r2SCAN gives Mn substituting for Ru in RuB2 (space group Pmmn) (1 in 8) a lattice constant a of 2.863 Å, a lattice constant b of 4.608 Å, a lattice constant c of 4.011 Å, a mean distance from the doped site to its 8 nearest neighbours of 2.129 Å and a change in volume per atom of -1.787 %.
PBEsol predicts that P_O (next to 2 Ru and 1 W) in orthorhombic WRuO₄ (space group Cmmm, no. 65) (6.25% P substitution) has a density of states within about 0.4 eV of the Fermi level of 0.382 states/eV per atom.
PBEsol predicts that tetragonal Ba₂SrCaZr₄O₁₂ (space group I4/mmm, no. 139) has a calculated band gap of 3.23 eV.
PBEsol predicts that the (100) surface of TiMoSi2 (space group Pmn21) (3.9 Å film) has a density of states within about 0.2 eV of the Fermi level of 0.892 states/eV per atom.
MACE-MPA-0+D3(BJ) (machine-learned potential) predicts that orthorhombic In₅P₂As₂Sb (space group Imm2, no. 44) has a bulk modulus of 58 GPa.
PBE+D3(BJ) predicts that a free-standing 2D crystal of 1T-HfS₂ (space group P-3m1, no. 164) (3-layer) has an electron affinity of 5.23 eV.
HSE06 gives a (11-20)-oriented rhombohedral In₂Ga₂AlSb₅ surface (space group R3m, no. 160) (t_film = 6.8 Å) a calculated smallest direct gap of 0.955 eV.
HSE06@PBE gives a (110)-oriented rock-salt LiI surface (t_film = 6.3 Å) a calculated smallest direct gap of 4.144 eV. When bulk LiI (Fm-3m) is measured, the band gap is 5.9 eV.
PBE+D3(BJ) predicts that a (10-10)-oriented hexagonal CuBi surface (space group P6₃/mmc, no. 194) (t_film = 3.8 Å) has a density of states within about 0.2 eV of the Fermi level of 0.194 states/eV per atom.
r2SCAN gives a free-standing 2D crystal of α-SnO (space group P4/nmm, no. 129) (4-layer) an ionization potential of 4.33 eV. In the lab, SnO (P4/nmm) shows an ionisation energy of 4.65 eV (film, p-type, measured in air, photoelectron spectroscopy in air).
PET-OMat-S (machine-learned potential) gives Hf3ZnCo2Ga3 (space group P-6) a formation energy of -0.49 eV per atom.
LDA (VWN) predicts that the (11-20) surface of hcp Fe (space group P63/mmc) (7.3 Å film) (remark: doubtful) has a density of states within about 0.2 eV of the Fermi level of 2.186 states/eV per atom.
PBEsol gives a (11-20)-oriented trigonal ordered Ga₀.₅Al₀.₅N surface (space group P3m1, no. 156) (t_film = 9.4 Å) an ionization potential of 5.87 eV.
r2SCAN gives a (11-20)-oriented hexagonal InAu₂Bi surface (space group P-6m2, no. 187) (t_film = 8.8 Å) a work function of 4.29 eV.
PBEsol gives the (010) surface of WMn (space group Cmmm) (10.7 Å film) a density of states within about 0.2 eV of the Fermi level of 1.052 states/eV per atom, a spin polarisation near the Fermi level of 26.49 % and a largest spin moment on one atom of 1.719 μB.
PET-MAD-S 1.6 (machine-learned potential) predicts that a (11-20)-oriented rhombohedral In₃Al₂P₃As₂ surface (space group R3m, no. 160) (t_film = 8.2 Å) has a surface energy of 0.66 J/m².
PBEsol gives Zr_Hf in a sheet of HfPtSe₂Te₂ (site fraction 1/6) a lattice constant a of 3.782 Å, a lattice constant b of 6.231 Å, a height between the outermost atoms of 3.664 Å, a mean distance from the doped site to its 8 nearest neighbours of 2.885 Å and a change in area per atom of 0.043 %.
PBEsol predicts that Sb_Sn in rhombohedral SnCoO₂ (space group R-3m, no. 166) (site fraction 1/7) has a substitution energy of 0.61 eV.
r2SCAN gives the (100) surface of Pd2Au3Ag (space group C2/m) (4.6 Å film) (remark: doubtful) a work function of 5.31 eV.
SevenNet-0 (machine-learned potential) predicts that monoclinic SrMgO₄ (space group P2₁/c, no. 14) has a volume of 12.4 Å³ per atom.
r²SCAN+SOC predicts that a (11-20) film of TaSiC2 (about 10 Å thick (on the ordered crystal's own axes), with Nb for the outermost Ta) has a density of states within about 0.2 eV of the Fermi level of 0.211 states/eV per atom.
r2SCAN gives Se_N (site 1 of 4) in monoclinic In₂AlN₂As (space group Pm, no. 6) (12.5% Se substitution) a density of states within about 0.4 eV of the Fermi level of 0.109 states/eV per atom.
PBE gives orthorhombic ordered W₀.₆Mo₀.₄ (space group Fmmm, no. 69) a lattice constant a of 3.172 Å, a lattice constant b of 4.486 Å, a lattice constant c of 22.45 Å, a density of 15.45 g/cm³, a mean distance to the nearest neighbour of 2.742 Å and a shortest distance between two atoms of 2.736 Å.
PBE predicts that TlSe (space group P63/mmc) has a lattice constant a of 5.164 Å, a lattice constant c of 5.913 Å, a density of 6.890 g/cm³, a mean distance to the nearest neighbour of 2.956 Å and a shortest distance between two atoms of 2.956 Å. In the lab, TlSe (tetragonal, I4/mcm) shows a density of 8.15 g/cm³.